First-principles data

compound & space group & system & functional & remark & result \\
\hline
Al1 C1 V2 & No. 194 & diffusion of interstitial Ag & RPBE on r2SCAN geometries & not checked against measurements & barrier to migration parallel to the (001) plane 0.24 eV; upper bound on the barrier to 3D long-range migration, Em 7.42 eV; solution energy at the highest saddle point, relative to bulk Ag 4.00 eV \\
*HCOOH + *F → *HCOO + *HF on Pt(111) & - & - & r2SCAN+rVV10//rev-vdW-DF2 & not checked against measurements & surface reaction energy ΔE, each adsorbate in its own cell -0.60 eV \\
W diffusion along the coincidence interface of Mo(110) with Si-terminated 3C-SiC(111) & - & matched at 6:5 surface cells, rotated by 19.5°, SiC strained by 2.3% and 0.2% & DFT-PBEsol & the same calculation in r2SCAN missed its lab check; an idealized interface & E(substitutional W) − E(most stable W state there) 0.00 eV; energy of the W–vacancy complex on Mo sites above the most stable W configuration there 1.18 eV; energy penalty for W as an interstitial or interstitialcy relative to its most stable state there 2.12 eV \\
an O vacancy in amorphous In-Ga-Zn oxide (In:Ga:Zn = 2:1:3) & - & - & DFT (r2SCAN) & a learned potential made the glass; not checked against measurements & σ over sites of the lowest single-hop barrier for vacancy migration, charge +2 0.30 eV \\
cluster of 5 Ni atoms on α-cristobalite SiO₂(101) terminated by 2.4 OSi(CH3)3 and 2.4 OH groups per square nanometer & - & unreacted on the surface & r2SCAN+rVV10 & this method missed its lab check; may include a change of the surface itself; an atom lies within the surface; rests on an intact structure that is metastable against reacting with the surface; the flat form isn't level & heaped or upright form energy, taken relative to the flat-lying form -1.23 eV \\
Ge(001) 2×1 surface without co-adsorbates & - & reaction CH3* + H* → CH4(g) (recombinative desorption) at facing atoms of two dimer rows (Ge-CH3 and Sn-H), 2.56 nm² surface cell & transition-state theory on HSE06-D3(BJ)//r2SCAN+rVV10 & r2SCAN+rVV10 missed its lab check on barriers & log10[k(300 °C)/s⁻¹] -3.7; log10[k(400 °C)/s⁻¹] -1.2; log10[k(500 °C)/s⁻¹] 0.6 \\
antipolar orthorhombic (Pbca) HfO₂ doped with 12.5 cat.% La, charge-compensated by oxygen vacancies on 3.12% of the O sites & - & lattice-matched to the polar phase's (001) plane under -2% biaxial strain, own minimum-energy orientation, cation disorder from a single Hf₂₈La₄O₆₂ SQS & r2SCAN+rVV10 & not checked against measurements; the polar phase is strongly distorted & energy difference from the polar Pca2_1 film, E − E_film(Pca2_1) -34.2 meV per formula unit \\
an N vacancy near the interface of pseudomorphic Al0.25Ga0.75N on GaN(0001) & - & 4.2 Å into the GaN from interface 1, the Ga face, (0001), of GaN against Al0.25Ga0.75N, total charge +2, reaction: H in the N vacancy → the vacancy + H on a nearby anion & r2SCAN + transition-state theory with a kT/h prefactor & one path at one site in one model; the products have a lower arrangement; not checked against measurements & log10(k_rev/s⁻¹) with zero-point energy correction at 125 °C 5.2; log10(k_rev/s⁻¹) with zero-point energy correction at 400 °C 8.6 \\
rhombohedral BaTiO₃ & - & Ta replacing Ba (TaBa) & hybrid DFT (HSE06) & - & PL FWHM (300 K, hole capture, initial charge +2) 0.64 eV \\
HfZrO4 & Pc & N on O's site next to Si on Hf's site, polar orthorhombic phase, Hf and Zr in alternate (001) planes, charge +2, at a 4-fold site of O, C1 symmetry, atom: the defect's N, with 1 O, 1 Si and 1 Zr as neighbours & DFT (r2SCAN) & - & on-site force constant along the stiffest axis (all other atoms fixed) 31.6 eV/Å²; on-site IFC (intermediate axis, other atoms fixed) 23.0 eV/Å²; on-site force constant along the softest direction (all other atoms fixed) 6.68 eV/Å² \\
a free-standing (110) film of 4 cation layers cut from rutile (P42/mnm) GeO2 & - & 2×1 cell, with 1 × (O added as a peroxide) on each face per 36 Å² cell & r2SCAN+rVV10 & the same calculation in HSE06 missed its lab check; the k-mesh can miss a band edge & IP (bulk VBM, average of both sides) 8.67 eV \\
amorphous In-Ga oxide (In:Ga = 1:2) & - & O atom (neighbours Ga at 1.78 Å (which has 4 O), Ga at 1.79 Å (4 O); 3.12 Å from the defect) at an O vacancy (charge +2; the missing O was bonded to 2 In and 1 Ga; nearest metals In at 2.2 Å, In at 2.3 Å, Ga at 2.8 Å, Ga at 3.3 Å and Ga at 3.5 Å), 1 eV broadening, energy scale calibrated to ZnO's measured peak & LAK with a full core hole on r2SCAN geometries & such values missed their lab check; a learned potential made the glass; includes a lasting rearrangement of the glass & rising-edge energy at 0.25 Mb in the O K-edge absorption spectrum 531.83 eV; centroid energy of the O K-edge absorption spectrum between 528 and 548 eV 538.48 eV; location of the 1st of 3 maxima in the O K-edge absorption cross-section 534.3 eV; O K-edge XAS peak position (peak 2 of 3) 537.4 eV; O K-edge absorption peak energy (3rd of 3 peaks) 546.5 eV \\